Calculated properties

We ran LDA on Pt4Co3Fe2 (C2/m) and found that its calculated band gap is 0.0 eV.

We ran rMS-RPBEl on a sheet of HfSSe (C2/c) (2 layers) and found that its calculated band gap is 1.0 eV.

When Ga4Ag4Se3S5 (P1) is calculated with r2SCAN, the calculated band gap is 1.4 eV.

When a (100) slab of AlScO3 perovskite (Pnma) (5.2 Å film) is calculated with HISS, the calculated band gap is 5.4 eV.

We ran mBEEF on a (0001) slab of Mo4V (R-3m) (4.5 Å film) and found that its calculated band gap is 0.0 eV.

When SnSc4GeN (Cmcm) is calculated with HSE06, the calculated band gap is 0.0 eV.

We ran HSE06 on a (010) slab of brookite (TiO2) (4.6 Å film) and found that its calculated band gap is 5.0 eV. When bulk TiO2 (brookite, Pbca) is measured, the band gap is 3.0 eV.

When a thin film exposing the (110) face of ordered InP0.5Sb0.5 (about 9 Å thick, with N for the outermost P) is calculated with HSE06, the calculated band gap is 1.0 eV.

When InAg2Er (Fm-3m) is calculated with HSEsol, the calculated band gap is 0.0 eV.

When BiNbZr2 (P4/mmm) is calculated with HSE06, the calculated band gap is 0.0 eV.

We ran HSE06 on a (10-11) slab of Ca2BaP2 (P-3m1) (10.8 Å film) and found that its calculated band gap is 2.1 eV.

We ran TPSS on AuPdCo2La4C2 (I4/mmm) and found that its calculated band gap is 0.0 eV.